First-principles data

With MACE-MPA-0 (machine-learned potential), we obtain for FePtNiGa [F-43m] a lowest optical phonon at the zone centre (negative if imaginary) of 107.3 cm⁻¹.